compound  symmetry  system  functional  remark  magnetic moment [μB per atom]  experiment
V2Co3Al  P4/mmm, No. 123  -  PBEsol+SOC  -  0.65  -
TiCrNiAl  F-43m, No. 216  -1.2% [001] uniaxial strain  r2SCAN meta-GGA  -  1.25  -
ordered MnS0.75Se0.25  Cm, No. 8  cell parameters taken from Cd4S3Se  GGA-PBEsol  -  2.50  -
MgV2F6  C2/m, No. 12  -  r2SCAN+D3(BJ)  not the ground state  0.67  -
L12 Mn3Ge  Pm-3m, No. 221  -1% isotropic strain within the (001) plane  r2SCAN meta-GGA  -  2.33  unstrained Mn3Ge (D0_22, I4/mmm): saturation moment per atom 0.23 μB (298 K, composition Mn3.4Ge)
VSe2  P42/mnm, No. 136  -  N12  -  0.07  -
Nb2CoIr3  R-3m, No. 166  -  HSE06 hybrid DFT  doubtful: the cell isn't fully relaxed  0.59  -
MoTlOCl4  C2, No. 5  -0.75% isotropic strain within the (100) plane  HSE06 hybrid DFT  -  0.14  -
MoWO4  P4/mmm  -  r2SCAN meta-GGA  doubtful  0.67  -
MnCu5  Cmmm, No. 65  -  AM05  -  0.65  -
NaTbO2  I41/amd, No. 141  ε_biax = +1% in the (001) plane, all other strains zero  r2SCAN meta-GGA  -  1.50  -
Ti3Cu  Fm-3m, No. 225  -  GGA-PBEsol  -  0.24  -